Simulation summary

compound  symmetry  system  method  remark  surface formation energy [J/m²]
F3 N1  P63  (11-21) facet  r2SCAN+rVV10  -  0.10
In22 O32 Sn1 Zn1  P-42m  (001) facet  DFT (PBEsol)  -  0.60
Zn2Ga2Te3  I41/amd  (102) surface  r2SCAN+rVV10  -  0.61
Se1 V1  P63/mmc  (20-21) facet  DFT (r2SCAN)  may be polar  1.18
Al1 Ir1 Mg1 S4  Imma  (121) facet  DFT (r2SCAN)  may be polar  0.78
Ge3 In3 Li2  Imm2  (110) facet  DFT (PBEsol)  -  0.67
C1 Ga1 Ge1 N1  P3m1  (10-10) facet  DFT (r2SCAN)  may be polar  2.22
Mo1 Ta1  Imma  (010) facet  DFT (r2SCAN)  -  2.99
Bi2 Hg5  R-3m  (11-23) facet  r2SCAN+rVV10  -  0.45
Ca1 Pd6 Sb6 Sr2 Ti3  P3m1  (0001) facet  DFT (r2SCAN)  -  0.91
C3 Sc1 W2  P63/mmc  (0001) facet  DFT (r2SCAN)  -  3.56
GaAlSb2  P-4m2  (211) surface  DFT (r2SCAN)  -  0.69